Calculated properties

Compound  Space group  Case  Method  Lowest q = 0 optical phonon frequency ν<sub>opt</sub> (minus sign if imaginary) [cm⁻¹]
CdI2-type hafnium diselenide  -  -  MACE-MPA-0+D3(BJ) (machine-learned potential)  121.6
N<sub>2</sub>OTi<sub>2</sub>  Cmc2<sub>1</sub>, No. 36  -  GGA-PBEsol  106.3
HgZnS2  P3m1  on the lattice of HgZnSe2  SevenNet-l3i5 (machine-learned potential)  45.89
Co<sub>4</sub>LiScSe<sub>8</sub>  F-43m, No. 216  -  GGA-PBEsol  77.43
NiAg  P63/mmc  -  MACE-MPA-0 (machine-learned potential)  54.19
lonsdaleite silicon  -  biaxial ε<sub>∥</sub> = +3%, (0001) plane  optB86b-vdW  98.37
CNa<sub>4</sub>S<sub>6</sub>Si  C2, No. 5  -  PET-OMat-S+D3(BJ) (machine-learned potential)  -35.77
Ba<sub>3</sub>GeO<sub>4</sub>  Pm-3m, No. 221  -  MACE-MPA-0 (machine-learned potential)  -372.6
2H-tin(IV) sulfide  -  (0001)-plane biaxial strain: +3%, cell clamped out of plane  PET-OMAD-S+D3(BJ) (machine-learned potential)  197.1
B<sub>2</sub>GaN<sub>2</sub>P  P3m1, No. 156  -  MACE-MPA-0 (machine-learned potential)  139.4
O<sub>8</sub>Ta<sub>2</sub>TiY  C2, No. 5  -  MACE-MPA-0 (machine-learned potential)  94.84
ordered Si<sub>0.5</sub>Ge<sub>0.5</sub>  Pmma, No. 51  biaxial ε<sub>∥</sub> = +1.2%, (100) plane  WC  92.78